harmonic transition-state theory on r²SCAN+rVV10//rev-vdW-DF2 predicts that the reaction AlH(Cp)* → Al(Cp)* + H* on Al-terminated D023-ZrAl3(110) (remark: the same calculation in rev-vdW-DF2 missed its lab check on barriers) has a log10 k_fwd (s⁻¹) at 200 °C of 11.3, a log10 k_fwd (s⁻¹) at 300 °C of 11.6, a log10 k_fwd (s⁻¹) at 400 °C of 11.8 and a log10 of the backward rate constant in site⁻¹ s⁻¹ at 300 °C and unit coverages of 11.4. harmonic transition-state theory on RPBE//rev-vdW-DF2 predicts that the reaction MoCp(CO)2(NO)* → Mo(CO)2(NO)* + (Cp)* on Mo(321) precovered with 10.8 O per nm² (surface cell area 1.67 nm²) (remark: the surface itself rearranges; the layer rearranges into a higher form than its reference, and a lower one may exist; only an estimate, as no saddle converged; may be too fast, as any rise to the separated fragments isn't counted) has a log10 k_fwd (s⁻¹) at 200 °C of -8.8, a log10 k_fwd (s⁻¹) at 300 °C of -4.9, a log10 k_fwd (s⁻¹) at 400 °C of -2.1 and a common logarithm of the reaction probability per surface collision from the gas phase at 300 °C, layer blocking not included of -27.0. harmonic transition-state theory on rev-vdW-DF2 gives H* transfer to an acac ligand of Ir(acac)2* giving Ir(acac)* + Hacac* on Ir(211) (Hacac: acetylacetone (enol), acac: acetylacetonate) (remark: this method missed its lab check on barriers; the saddle is only one stage's, and another may be higher; the barrier may be far too high, as the path may not begin at the reactant's lowest pose; DFT didn't follow the whole path) a log10 of the forward rate constant in s⁻¹ at 200 °C, per site at unit coverages of -3.3, a log10 of the forward rate constant in s⁻¹ at 300 °C, per site at unit coverages of -0.4, a log10 of the forward rate constant in s⁻¹ at 400 °C, per site at unit coverages of 1.7 and a log10 of the backward rate constant in site⁻¹ s⁻¹ at 300 °C and unit coverages of 2.1. harmonic transition-state theory on RPBE//rev-vdW-DF2 predicts that the reaction Ru(dmbd)(CO)3* → Ru(CH3C(CH2)C(CH2)CH2)(CO)3* + H* on Al-terminated RuAl(100) precovered with 6.2 CH3 per nm² (1.61 nm² cell, dmbd: 2,3-dimethylbutadiene) (remark: the barrier may be too high, as the path starts above the reactants' lowest state; may be too fast, as any rise to the separated fragments isn't counted; the reactant is unbound in this method, so this means little) has a log10 k_fwd (s⁻¹) at 200 °C of -34.0, a log10 k_fwd (s⁻¹) at 300 °C of -26.3 and a log10 k_fwd (s⁻¹) at 400 °C of -20.9. harmonic transition-state theory on optB88-vdW//rev-vdW-DF2 predicts that the SiH2I2* → SiH2I* + I* step on IrSi(011) with Si termination, axes b < a < c, and 8.9 Cl per nm² preadsorbed (surface cell area 1.57 nm²) (remark: the same calculation in rev-vdW-DF2 missed its lab check on clean surfaces' barriers; it may split as it lands; DFT didn't follow the whole path) has a log10 k_fwd (s⁻¹) at 200 °C of 1.4, a log10 k_fwd (s⁻¹) at 300 °C of 3.2 and a log10 k_fwd (s⁻¹) at 400 °C of 4.5. harmonic transition-state theory on rev-vdW-DF2 predicts that the reaction Si3H8* → SiH3SiH2* + SiH3* on Si-terminated PtSi(011) (axes b < a < c) precovered with 15.8 Si per nm² (surface cell area 1.58 nm²) (remark: this method missed its lab check on clean surfaces' barriers; the search may have missed a lower arrangement of the layer) has a log10 k_fwd (s⁻¹) at 200 °C of 1.8, a log10 k_fwd (s⁻¹) at 300 °C of 3.6, a log10 k_fwd (s⁻¹) at 400 °C of 4.9 and a log₁₀ of the surface reaction probability per collision from the gas phase at 300 °C of -8.2. harmonic transition-state theory on r²SCAN+rVV10//rev-vdW-DF2 gives Co(CO)* → Co* + CO* on the Si-terminated (111) surface of CoSi2 (remark: the same calculation in rev-vdW-DF2 missed its lab check on barriers; the barrier may be too low, as DFT didn't follow the whole path) a log10 k_fwd (s⁻¹) at 200 °C of -1.9, a log10 k_fwd (s⁻¹) at 300 °C of 0.6, a log10 k_fwd (s⁻¹) at 400 °C of 2.4 and a log10 of the backward rate constant in site⁻¹ s⁻¹ at 300 °C and unit coverages of 2.7. harmonic transition-state theory on r²SCAN+rVV10//rev-vdW-DF2 gives O2* dissociation to 2 O* on PF3/Ru(0001) at a coverage of 2.9 PF3/nm² (surface cell area 1.02 nm²) (remark: the same calculation in rev-vdW-DF2 missed its lab check on clean surfaces' barriers; an adsorbed state may be short-lived; the saddle is mainly another motion than the bond's breaking) a log10 k_fwd (s⁻¹) at 200 °C of 10.2, a log10 k_fwd (s⁻¹) at 300 °C of 10.6 and a log10 k_fwd (s⁻¹) at 400 °C of 10.9. harmonic transition-state theory on rev-vdW-DF2 predicts that the reaction HfF2* + H* → HfF* + HF* on Hf/N-terminated HfN(100) (remark: this method missed its lab check on barriers; freeing the products takes more than this barrier; the path's real top is probably higher; only an estimate, as no saddle converged; a reactant or product has no intact minimum) has a log10 of the forward rate constant in s⁻¹ at 200 °C, per site at unit coverages of -20.1, a log10 of the forward rate constant in s⁻¹ at 300 °C, per site at unit coverages of -14.4 and a log10 of the forward rate constant in s⁻¹ at 400 °C, per site at unit coverages of -10.3. harmonic transition-state theory on r²SCAN+rVV10//rev-vdW-DF2 predicts that dissociative splitting of N2(ads) to 2 N(ads) over Al-terminated NiAl (100) (remark: the same calculation in rev-vdW-DF2 missed its lab check on barriers) has a log10 k_fwd (s⁻¹) at 200 °C of 3.1, a log10 k_fwd (s⁻¹) at 300 °C of 4.8, a log10 k_fwd (s⁻¹) at 400 °C of 6.1, a log10 of the backward rate constant in site⁻¹ s⁻¹ at 300 °C and unit coverages of -15.2 and a log₁₀ of the surface reaction probability per collision from the gas phase at 300 °C of -2.5. harmonic transition-state theory on RPBE//rev-vdW-DF2 predicts that the reaction N2O* → NO* + N* on Rh(111) precovered with 1.9 acac per nm² (1.57 nm² cell, acac: acetylacetonate) (remark: the reactant is unbound in this method, so this means little) has a log10 k_fwd (s⁻¹) at 200 °C of 9.3, a log10 k_fwd (s⁻¹) at 300 °C of 9.9 and a log10 k_fwd (s⁻¹) at 400 °C of 10.3. harmonic transition-state theory on r²SCAN+rVV10//rev-vdW-DF2 gives the reaction Zr(CH3O)(MeCp)2(CH3)* → Zr(CH3O)(MeCp)(CH3)* + (MeCp)* on Si-terminated ZrSi2(021) (axes c < a < b) (remark: the same calculation in rev-vdW-DF2 missed its lab check on barriers; the saddle is mainly another motion than the bond's breaking) a log10 k_fwd (s⁻¹) at 200 °C of -8.0, a log10 k_fwd (s⁻¹) at 300 °C of -4.6, a log10 k_fwd (s⁻¹) at 400 °C of -2.2, a log10 of the backward rate constant in site⁻¹ s⁻¹ at 300 °C and unit coverages of -10.2 and a log₁₀ of the surface reaction probability per collision from the gas phase at 300 °C of -10.4.